Calculated properties

Calculations on monoclinic B3 In1 O6 [C2, no. 5] with r²SCAN yield a ΔHf of -2.37 eV atom⁻¹.
Calculations on sulvanite Cu₃VS₄ [P-43m, no. 215] with DD-r2SCANH with spin-orbit coupling yield a lowest direct band-to-band transition energy minus band gap in DD-r2SCANH of 0.37 eV.
Calculations on orthorhombic As1 Bi1 Se1 [Pnma, no. 62] with r2SCAN+rVV10 yield a ΔHf of -0.19 eV atom⁻¹.
With r²SCAN, we obtain for Sc5Ge2Sb2 [Cmce] (remark: the magnetic order is undecided) a magnetization M of 0.08 μB/atom.
Calculations on the (312) surface of Mg7Tl5 [Cmmm] with r2SCAN+rVV10 yield a WF of 3.83 eV.
With r²SCAN, we obtain for RbZnBr3 [P21] a ΔHf of -1.46 eV atom⁻¹.
With r2SCAN+rVV10, we obtain for ZrRuP [Pnma] a ΔHf of -1.24 eV atom⁻¹.
With r²SCAN, we obtain for rhombohedral Be9 Nb2 Ta1 [R-3m, no. 166] a calculated density of 5.93 g/cm^3, a ΔE vs. competing phases of 16 meV/atom, a cohesive energy of the solid of 4.84 eV atom⁻¹ and a N(EF) of 0.29 per eV per atom.
With r²SCAN, we obtain for Sr3AsN [Pm-3m] a bulk elastic modulus of 52 GPa.
Calculations on neutral V(Ir) in orthorhombic Ir3 Zn5 [Cmmm, no. 65] with r²SCAN yield a change in total cell magnetization due to one vacancy of 0.00 Bohr magnetons.
Calculations on tetragonal Ba2 Ge1 O4 [I4/mmm, no. 139] with r2SCAN+U yield a bulk elastic modulus of 103 GPa.
With r2SCAN, against HSE06's band edges, we obtain for Pd(Ga) in tetragonal Ga2 O6 Sr3 [I4/mmm, no. 139] a donor depth below Ec of 2.21 eV, an acceptor ionization energy of 1.71 eV and an energy separation between the deepest defect level and the nearest band edge of 1.14 eV.
With r²SCAN, we obtain for a (001)-oriented surface of tetragonal Ag1 Ga2 [P4/mmm, no. 123] (remark: on (001), next to Ga) an activation barrier Ea for dissociative adsorption of H₂O(g) calculated with the r2SCAN functional of 0.54 eV, an energy barrier for H₂O dissociation from the molecularly adsorbed state (r²SCAN) of 0.69 eV, a r2SCAN transition-state energy for H₂O dissociation of 0.538 eV and a final-state energy for H₂O dissociation onto adjacent sites (r2SCAN) of -0.56 eV.
Calculations on a (110)-oriented surface of tetragonal Co6 Fe1 [I4/mmm, no. 139] with r²SCAN yield a WF of 4.89 eV.
With HSE, we obtain for orthorhombic Ga1 N1 O1 Zn1 [Pca2₁, no. 29] a theoretical smallest direct band-gap energy Eg,dir of 2.68 eV and a theoretical Eg (with SOC) of 2.68 eV.
Calculations on monoclinic Cu2 Hg1 S1 Se3 Sn1 [Cm, no. 8] (elements: Cu and Sn) with r²SCAN yield a lowest E_f(Cu_Sn + Sn_Cu) of 1.41 eV.
Calculations on monoclinic As3 Bi4 Te1 [Pm, no. 6] with r2SCAN+rVV10 yield a calculated density of 8.43 g/cm^3, a ΔE vs. competing phases of 66 meV/atom, a cohesive energy of the solid of 2.74 eV atom⁻¹ and a N(EF) of 0.38 per eV per atom.
With a learned potential, on slabs that it relaxed and DFT didn't, we obtain for tetragonal Ga6 La1 Pd1 [P4/mmm, no. 123] an area-weighted surface energy of the Wulff shape (MLIP-relaxed slabs, no DFT relaxation) of 1.14 J/m^2, a Wulff area fraction of the main facet family from slabs relaxed with a machine-learning potential but not with DFT of 43 %, a flatness of the equilibrium crystal shape from slabs relaxed with a machine-learning potential rather than DFT of 1.01, an elongation of the Wulff polyhedron based on surface slabs relaxed by a machine-learned force field instead of DFT of 1 and a Wulff shape sphericity (MLIP-relaxed slabs, no DFT relaxation) of 0.95.
With r2SCAN+rVV10, we obtain for a (021)-oriented surface of monoclinic P4 S4 [P2₁/c, no. 14] a valence band maximum below the vacuum level of 5.80 eV.
With r²SCAN, we obtain for a (001)-oriented surface of tetragonal Al1 Co4 Mn3 [I4/mmm, no. 139] a surface energy σ of 2.22 J/m^2.
With r²SCAN, we obtain for the (041) surface of ZrPdAl2 [Cmcm] a WF of 4.05 eV.
Calculations on NaBC [P63/mmc] with r2SCAN+rVV10 yield a ΔHf of -0.14 eV atom⁻¹.
Calculations on cubic Hf3 Mg1 N4 [Pm-3m, no. 221] with r²SCAN yield a magnetization M of 0.00 μB/atom.
With r²SCAN, we obtain for tetragonal Au1 Ta1 [P4/mmm, no. 123] a ΔHf of -0.04 eV atom⁻¹.